{"formula": "CaMgNp2O8", "sg": "Cmmm", "xc": "DFT-HSE06", "theoretical E_gap [eV]": 3.24}
{"formula": "TaMn2FeC", "sg": "P4/mmm, no. 123", "xc": "DFT-r2SCAN", "theoretical E_gap [eV]": 0.00}